Computed values

HSE06+D3 run on gold chloride AuCl₃ [P2₁/c], ε_biax = -0.5% in the (001) plane finished: d_max from Au to its first coordination shell = 2.346 Å